Calculated properties

bixbyite In$_{2}$O$_{3}$, manganese substitutional on indium, charge 0, spin 2, on the In site with 6 O at a mean 2.19 Å, about C2 symmetry, nucleus: In with 6 O at 2.13 to 2.25 Å, 3.31 Å from the atom with the most spin, mean of 2 alike
functional: HSE06
remark: the isotropic part lacks core polarization
¹¹⁵In isotropic hyperfine constant: 22.7 MHz
¹¹⁵In dipolar hyperfine coupling T (A∥ = A$_{iso}$ + 2T): 1.01 MHz